First-principles data

r2SCAN meta-GGA gives Cd incorporated on the In sublattice in hexagonal In3AuRh2Y3 [#189] (11.1% Cd) a change in volume per atom of -0.009 %.
vdW-DF3-opt2 predicts that Sb incorporated on the Te sublattice in trigonal TaHfSe3Te [#156] (1 in 4) (remark: doubtful: it includes the strain energy of another functional's geometry) has a substitution energy of 0.8 eV.
r2SCAN meta-GGA predicts that P incorporated on the As sublattice in monoclinic AlIn3N3As [#6] (1 in 4) (remark: doubtful: the cells may differ in a second way, such as a distortion that only some of them made, so their differences needn't come from the stated change) has a substitution energy of -0.4 eV.
HISS gives Mg4Ag5Bi [P4/mmm] a density of states within about 0.2 eV of the Fermi level of 0.293 states/eV per atom.
r2SCAN meta-GGA gives a neutral Zr vacancy defect in tetragonal Zr4MgN5 [#87] (30-atom cell) a density of states within about 0.4 eV of the Fermi level of 0.179 states/eV per atom.
DFT (PBEsol) predicts that Br substituting for Se (site 1 of 5) in a sheet of NbW4S5Se5 (1 in 10) has a work function of 5.3 eV.
r2SCAN meta-GGA gives the (100) face of orthorhombic GaZn2La3 [#65] (7.8 Å film) a work function of 3.1 eV.
rVV10 gives Rh incorporated on the Ga sublattice (site 1 of 2) in γ-gallium selenide [#160] (1 in 14) a net spin moment of the cell of 2 μB and a largest spin moment on one atom of 0.960 μB.
r2SCAN meta-GGA gives Ge incorporated on the Co sublattice in tetragonal CoTa2 [#140] (1 in 8) a density of states within about 0.4 eV of the Fermi level of 0.877 states/eV per atom.
HSE06 hybrid DFT predicts that the (110) surface of K3NbO2S2 [Fmm2] (17.2 Å film) has a calculated smallest direct gap of 3.813 eV.
DFT (PBEsol) gives the (110) face of monoclinic SnSr2S3 [#15] (10.8 Å film) an electron affinity of 2.0 eV.
DFT-LDA gives a neutral Ba vacancy defect in cubic OsBaO3 [#221] (35-atom cell, from the pure elements) (remark: doubtful) a formation energy of 4.7 eV.
In experiments on bulk CoAsS (cobaltite, Pca21), the band gap is 0.6 eV (298 K). HSE06 hybrid DFT predicts that the (010) face of cobaltite (cobalt sulfarsenide) (16.5 Å film) has a calculated band gap of 1.1 eV.
r2SCAN+SOC gives LaYAgCu [F-43m] a volume of 24 Å³/atom.
r2SCAN meta-GGA gives Hf incorporated on the vanadium sublattice in orthorhombic vanadium monoselenide [#63] (1 in 16) a lattice constant a of 3.844 Å, a lattice constant b of 6.377 Å, a lattice constant c of 6.067 Å, a mean distance from the doped site to its 6 nearest neighbours of 2.698 Å and a change in volume per atom of 0.618 %.
HISS gives a (001)-oriented film of Al2NiSc (about 13 Å thick, with Ga for the outermost Al) (remark: doubtful: the average over energy may be far from the value at the Fermi level itself, and can even change the other way) a density of states within about 0.2 eV of the Fermi level of 0.359 states/eV per atom.